DFT results

Zr2HfNb2N5 (R3m) by WC => ΔHf -1.9 eV atom⁻¹
MgAgP (P-62m) by DFT (PBE) => ΔHf -0.3 eV atom⁻¹
GaAlBAs3 (C2221) by DFT (PBE) => ΔHf -0.2 eV atom⁻¹
GaBP2 (P3m1) by DFT (PBE) => ΔHf -0.1 eV atom⁻¹
LiLaGeP2 (Pmmm) by PET-OMat-S (machine-learned potential) => ΔHf -0.8 eV atom⁻¹
Sn2S3Se (Cm), Cm configuration, 42% heteroatomic pairs by PET-OMat-S (machine-learned potential) (remark: doubtful: it includes the strain energy of another functional's geometry) => ΔHf -0.3 eV atom⁻¹
Ti2CN (P4/mmm) by r2SCAN+SOC (remark: doubtful: it includes the strain energy of another functional's geometry) => ΔHf -1.5 eV atom⁻¹
PtNi5 (P2/m) by TPSS (remark: doubtful: it includes the strain energy of another functional's geometry) => ΔHf 0.0 eV atom⁻¹